Calculated properties

Formula	Symmetry	System	Method	Remark	Result
gold difluoride	Cmce, #64	Cu substitutional on Au, site fraction 1/8	rVV10	-	substitution energy -2.00 eV
Al4CN2O	I-42m, #121	P substitutional on C, site fraction 1/5	r2SCAN+D3(BJ)-ATM	doubtful	net spin moment of the cell 0.481 μB; largest spin moment on one atom 0.005 μB
TiV	P4/nmm, #129	Hf substitutional on Ti, site fraction 1/16	rev-vdW-DF2	doubtful: it includes the strain energy of another functional's geometry	substitution energy 0.17 eV
NbIr	Pmma	Zr substituting for Nb (site 1 of 2), 1 in 12	LDA	doubtful: it includes the strain energy of another functional's geometry	substitution energy -0.21 eV
In4As3Sb	Pmm2, #25	neutral In-site vacancy (next to 3 As and 1 Sb), supercell size: 32 atoms, reference: pure elements	SevenNet-l3i5 (machine-learned potential)	-	defect formation energy 1.34 eV
Mg6Pt2Ag(10-10) surface	P-3m1, #164	thickness t = 8.0 Å	WC	-	work function 3.47 eV
In8Se7S	P3m1	neutral Se vacancy (site 7 of 7), 48-atom cell	rVV10	-	calculated widest gap near the Fermi level 0.310 eV; calculated gap between filled and empty levels 0.310 eV
Y4ZnSe3	I4/mmm, #139	Cl substitutional on Se (site 1 of 2), site fraction 1/12	LDA	-	density of states within about 0.4 eV of the Fermi level 0.491 states/eV per atom